With DFT (PBEsol), we obtain for RbY7Te20 in Cmcm a V/N of 32.5 Å³/atom.
With PBE0, we obtain for CrTaO4 in I41md a formation energy of -2.73 eV atom⁻¹.
With DFT (r2SCAN), we obtain for 2H delafossite CuCoO2 a magnetic moment of 0.00 Bohr magnetons per atom.
Calculations on the YTiGe (001) surface in P4/nmm with DFT (PBEsol) yield a work function φ of 2.93 eV.
With DFT (PBEsol), we obtain for Na2B4N5H in Pnma a bulk modulus K of 66 GPa.
Calculations on pyroxene CaZnGe2O6 with DFT (r2SCAN) yield a shear modulus G of 50 GPa and a modulus of elasticity in tension of 130 GPa.
Calculations on HfTiO4 in Pmma with DFT (r2SCAN) yield a V/N of 12.7 Å³/atom.
Calculations on RuMo8S15 in Cm with r²SCAN+rVV10 yield a site magnetic moment (max.) of 1.74 Bohr magnetons, a μ0M of 0.00 T and a ferromagnetic stabilization energy relative to the lowest competing magnetic order of -13 meV per magnetic atom.
With DFT (r2SCAN), we obtain for the Fe9Ga (110) surface in P4/m a surface energy of 2.31 J m⁻².
With DFT (r2SCAN), we obtain for magnesium selenide in P6_3/mmc an Eb (hydrogenic donor) of 43.4 meV, a hydrogenic donor radius of 13.7 Å and a static permittivity εs in the screened Coulomb potential of a point charge of 12.3.
With DFT (r2SCAN), we obtain for NaSrHO in P4/nmm a formation energy of -1.60 eV atom⁻¹.
With r²SCAN+rVV10, we obtain for the Ag2MgGeS4 (110) surface in I-4 a surface energy of 0.76 J m⁻².